Computed values

Calculations on an O atom (neighbours Zn at 1.92 Å (which has 4 O), Zn at 1.92 Å (4 O), Zn at 1.96 Å (4 O), In at 2.15 Å (6 O); 2.64 Å from the defect) at an O vacancy (charge +2; the missing O was bonded to 1 Ga and 2 Zn; nearest metals Zn at 2.3 Å, Zn at 2.4 Å, Ga at 2.5 Å, Zn at 2.9 Å and Ga at 3.0 Å) in amorphous mixed oxide of indium, gallium and zinc in the atomic proportions 1:3:6 (1 eV broadening, energy scale calibrated to ZnO's measured peak) with LAK with a full core hole on r2SCAN geometries (remark: not checked against measurements; a learned potential made the glass) yield a cross section at the 1st of 3 maxima in the O K-edge NEXAFS spectrum of 0.64 Mb, a cross section at the 2nd of 3 maxima in the O K-edge NEXAFS of 1.04 Mb and an O K-edge absorption cross section at the 3rd of 3 peaks of 0.84 Mb.
With harmonic transition-state theory on rev-vdW-DF2, we obtain for the reaction AlH(iPr-amd)* → Al(iPr-amd)* + H* on Al-terminated NiAl(100) (iPr-amd: N,N'-diisopropylacetamidinate) (remark: this method missed its lab check on barriers) a lg(k$_{fwd}$/s⁻¹) at 200 °C of 1.2, a lg(k$_{fwd}$/s⁻¹) at 300 °C of 3.4, a lg(k$_{fwd}$/s⁻¹) at 400 °C of 5.0 and a base-10 logarithm of the per-site reverse rate constant in s⁻¹ at 300 °C and unit coverages of 3.3.
Calculations on a C atom (in C6H5CoO; bonded to O and Co, and to 3 Ni of the surface) of the adsorbed product of the step CoCp(CO)2 → Co(C5H5)(CO)* + CO* on clean (111) surface of nickel (coverage 1.20 per nm²) with PBEsol ΔSCF on r2SCAN+rVV10 geometries (remark: not checked against measurements; the product may have lower forms) yield a C 1s binding energy plus the adsorbate-free surface's work function, minus the 1s binding energy of C bonded to O and Co in gas-phase CoCp(CO)2 of -2.14 eV.
With r2SCAN on HSE06 geometries, we obtain for a nitrogen–chlorine defect pair (N$_{i}$–Cl$_{C}$) in 4H-SiC (4H polytype, charge -1, spin 1/2, on the hexagonal site of C, about Cs symmetry, nucleus: C with 4 Si at 1.86 to 1.90 Å, 2.91 Å from the atom with the most spin, mean of 2 alike) a spin density integrated over the atom's Voronoi cell of 0.028 electrons.
With HISS, we obtain for a threefold-coordinated Ga atom with one dangling bond and three As neighbours, near the interface between Al$_2$O$_3$ and In$_{0.5}$Ga$_{0.5}$As(110) (1.2 Å into the In0.5Ga0.5As from interface 1, the upper (110) face of In0.5Ga0.5As against Al2O3, total charge +1, reaction: Ga-H → bare Ga + H in a nearby bond) (remark: one path at one site in one model; the bonds that change differ from those named; not checked against measurements) a barrier height for the reverse reaction of 0.27 eV.
Calculations on an O atom (bonded to 1 In, 1 Ga and 2 Zn; 3.71 Å from the defect) at an O vacancy holding two H (charge +2; as one H on metal and a hydroxyl; the missing O was bonded to 1 Ga and 3 Zn; nearest metals Zn at 1.8 Å, Zn at 1.9 Å, Ga at 2.2 Å, Zn at 2.9 Å and Ga at 3.3 Å) in amorphous In-Ga-Zn oxide (In:Ga:Zn = 1:3:2) with r²SCAN (remark: not checked against measurements; a learned potential made the glass; without the cell's charged background, about 0.2 eV higher per unit of positive charge; with the core hole its sign may differ) yield an O 1s BE shift (initial state only) vs. mean O BE of the defect-free film of 0.34 eV and an initial-state ΔBE(O 1s) vs. the same atom without the defect of 0.00 eV.
With HSE, we obtain for a potassium interstitial (K$_{i}$) in quartz (SiO$_2$) (No. 154) (charge 0, spin 1/2, about C1 symmetry, nucleus: O with 2 Si at 1.61 to 1.74 Å and 1 K at 2.40 Å, 1.74 Å from the atom with the most spin) (remark: this charge is never the stable one) a ¹⁷O A-tensor eigenvalue of smallest magnitude of -31.2 MHz, an oxygen-17 hyperfine interaction tensor eigenvalue with the middle absolute value of -31.4 MHz, a ¹⁷O principal hyperfine coupling constant (largest in magnitude) of -39.0 MHz and a core contribution to the ¹⁷O Fermi contact term of 1.20 MHz.
Calculations on one H$_2$ molecule on free-standing monolayer 1H-MoS$_2$, vacancy of one Mo plus all six S neighbours with rev-vdW-DF2 on r2SCAN+rVV10 geometries (remark: r2SCAN+rVV10 missed its lab check on the few such cases measured; the empty opening is metastable; one such state, which may not be the lowest) yield an energy change on dissociative chemisorption from the free gas of -2.27 eV.